Cd3Hg3S4Se2 [P3m1]; vdW-DF3-opt2; formation energy from the elements -0.4 eV per atom
orthorhombic K2NaI2Br [Immm]; LDA; theoretical bandgap energy 3.5 eV